Computed values

1. distorted, bare (100) slab of cubic TaN, surface Ta atom (bonded to 5 N, and to C of the adsorbate; 2.6 Å below the adsorbate-free surface's top heavy atom) beside reacted CF (split into C (on N and Ta) and F (on Ta)), θ = 0.65 nm⁻²: r2SCAN+rVV10 (remark: the thin slab distorts; the surface is metastable, as it has a lower form; other products may be lower) minimum bond distance r$_{min}$(Ta–N) 2.18 angstrom, max. Ta-N bond distance 2.34 angstrom, substrate–adsorbate bond distance d(Ta–C) 2.75 angstrom